DFT results

## pristine (111) facet of Cu, ordered monolayer of the thiol C10H5F17S (R-SH → RS* + ½ H2, R = 1H,1H,2H,2H-perfluorodecyl), grafting density 2.6 molecules/nm², 1 per simulation cell
optB88-vdW on rev-vdW-DF2 geometries results
remark: not checked against measurements; noisy by about 0.05 eV
work function of the bare surface: 5.09 eV